Task: estimate the PBEsol result for Ba₂CaB₂Se₄O₂ (P-1).
Answer: elastic Debye temperature 237.3 K

Q: What does PBEsol give for GeSi3 (P-6m2) (-2% biaxial strain in the (0001) plane)?
A: The calculated smallest direct gap is 1.005 eV.

Q: What does PBEsol give for RuO₂ (P4₂/mnm)?
A: The density of states within about 0.4 eV of the Fermi level is 0.680 states/eV per atom.

Task: estimate the HISS result for CoInSi (P21/m) (remark: without LO-TO splitting).
Answer: top optical phonon 422 cm⁻¹

Q: What does r2SCAN give for Ni₅Sn (C2/m)?
A: The density is 9.634 g/cm³, the mean distance to the nearest neighbour is 2.508 Å, the lattice constant a is 4.418 Å, the lattice constant b is 7.746 Å, the lattice constant c is 4.379 Å and the β of the conventional cell is 108.5 °.

Q: What does r2SCAN give for TiIn (Pnma)?
A: The volume is 19.2 Å³ per atom.

Task: estimate the PBEsol result for YAgSe₂ (P3m1).
Answer: bulk modulus 63 GPa

Q: What does SevenNet-l3i5 (machine-learned potential) give for Cu2CdSiS2Se2 (Fmm2) (at 2 GPa)?
A: The lowest optical phonon at the zone centre (negative if imaginary) is 43.99 cm⁻¹.